DFT results

## a free-standing (111) film of 5 cation layers cut from non-polar orthorhombic (Pbcn) HfO2, indexed on a 4.9 × 5.7 × 5.2 Å cell, with 2 × (O replaced by 2 F) on each face per 48 Å² cell
r2SCAN+rVV10 results
remark: not checked against measurements; the k-mesh can miss a band edge
ionisation energy (mean of both faces): 9.07 eV
electron affinity (mean of both faces): 3.76 eV
calculated band gap (counting any surface states): 5.31 eV

## substrate-free Hf0.5Zr0.5O2 film 4 cation layers thick, cut parallel to the (001) plane of the non-polar Pbcn crystal, orientation given in the axes of a 5.0 × 5.7 × 5.2 Å cell, Hf planes alternating with Zr planes, both faces clean
r2SCAN+rVV10 results
remark: the same calculation in HSE06 missed its lab check; the k-mesh can miss a band edge
ionisation energy (from the bulk band edge, mean of both faces): 7.51 eV

## vacuum-separated ZrO2 (100) slab containing 4 cation layers and constructed from the monoclinic structure (space group P21/c), clean surface
r2SCAN+rVV10 results
remark: the same calculation in HSE06 missed its lab check; the k-mesh can miss a band edge
ionisation energy (from the bulk band edge, mean of both faces): 7.78 eV